DFT results

When amorphous As10Ga12Ge6Se72 is calculated with r2SCAN with HSE06's shift, the calculated Tauc-plot optical bandgap is 1.553 eV.
When amorphous Ga29Se55S16 is calculated with r2SCAN with HSE06's shift, the calculated Tauc-plot optical bandgap is 1.816 eV.
We ran r2SCAN with HSE06's shift on amorphous As13Sb10Te77 and found that its calculated Tauc-plot optical bandgap is 0.654 eV.
We ran r2SCAN with HSE06's shift on amorphous As32Ge30Te38 (remark: a learned potential made the glass; this method failed a lab check: Tauc gap, between like materials) and found that its calculated Tauc-plot optical bandgap is 0.481 eV.
When amorphous As46Te54 is calculated with r2SCAN with HSE06's shift, the calculated Tauc-plot optical bandgap is 0.807 eV and the refractive index at 1550 nm is 3.995.
We ran r2SCAN with HSE06's shift on amorphous Ge10Te63Se27 (remark: a learned potential made the glass; this method failed a lab check: Tauc gap, between like materials) and found that its calculated Tauc-plot optical bandgap is 0.771 eV.
When amorphous Si59Al28La13 oxynitride with 26% N is calculated with r2SCAN+U with HSE06's shift (remark: a learned potential made the glass), the calculated Tauc-plot optical bandgap is 5.060 eV and the refractive index at 633 nm is 1.761.
When amorphous Si0.76Al0.18La0.06OxNy (N/(N+O) = 0.38) is calculated with r2SCAN+U with HSE06's shift (remark: a learned potential made the glass), the calculated Tauc-plot optical bandgap is 5.246 eV and the refractive index at 633 nm is 1.756.
When amorphous Ge31Sb18Se17Te34 is calculated with r2SCAN with HSE06's shift (remark: a learned potential made the glass; this method failed a lab check: Tauc gap, between like materials), the calculated Tauc-plot optical bandgap is 0.509 eV.
We ran r2SCAN with HSE06's shift on amorphous As11Se48Te30S11 and found that its calculated Tauc-plot optical bandgap is 1.252 eV and its refractive index at 1550 nm is 2.964.
We ran r2SCAN with HSE06's shift on amorphous Sb16Se84 and found that its calculated Tauc-plot optical bandgap is 1.463 eV and its refractive index at 1550 nm is 2.820.
We ran r2SCAN+U with HSE06's shift on amorphous SiO2-La2O3-Al2O3 (19.3 mol% La2O3 and 18.6 mol% Al2O3, balance SiO2) (remark: a learned potential made the glass) and found that its calculated Tauc-plot optical bandgap is 6.312 eV and its refractive index at 633 nm is 1.718.
We ran r2SCAN with HSE06's shift on amorphous Ge49Sb18Se33 (remark: a learned potential made the glass; this method failed a lab check: Tauc gap, between like materials) and found that its calculated Tauc-plot optical bandgap is 0.417 eV.
When amorphous Si0.79La0.21OxNy (N/(N+O) = 0.21) is calculated with r2SCAN+U with HSE06's shift (remark: a learned potential made the glass), the calculated Tauc-plot optical bandgap is 5.223 eV and the refractive index at 633 nm is 1.767.
We ran r2SCAN with HSE06's shift on amorphous Sb17Se83 and found that its calculated Tauc-plot optical bandgap is 1.496 eV and its refractive index at 1550 nm is 2.793.
When amorphous Al59Si33La8 oxide is calculated with r2SCAN+U with HSE06's shift (remark: a learned potential made the glass), the calculated Tauc-plot optical bandgap is 6.229 eV and the refractive index at 633 nm is 1.639.
We ran r2SCAN with HSE06's shift on amorphous As12Te88 and found that its calculated Tauc-plot optical bandgap is 0.694 eV.
When amorphous Ge17Sb18Te65 is calculated with r2SCAN with HSE06's shift (remark: a learned potential made the glass; this method failed a lab check: Tauc gap, between like materials), the calculated Tauc-plot optical bandgap is 0.552 eV.
When amorphous As16Ge50Se34 is calculated with r2SCAN with HSE06's shift (remark: a learned potential made the glass; this method failed a lab check: Tauc gap, between like materials), the calculated Tauc-plot optical bandgap is 0.532 eV.